Compound; Symmetry; Method; Remark; Result
Ra4S3O; C2/m; PET-MAD-S 1.6+D3(BJ) (machine-learned potential); -; "maximum zone-centre vibrational frequency of the computational cell 315.6 cm⁻¹; mixing enthalpy with respect to P63/mmc RaO and P63/mmc RaS 82.36 meV atom⁻¹"
LiNbSO6; R3; DFT (PBEsol); doubtful: two programs disagree under PBEsol; formation enthalpy -1.8 eV per atom
InGaPSb; Pmm2; DFT-LDA; -; volume per atom 26 Å3/atom
ordered MgGe0.5Sn0.5; I4/mmm; DFT (r2SCAN); doubtful; ħω_p,c 7.538 eV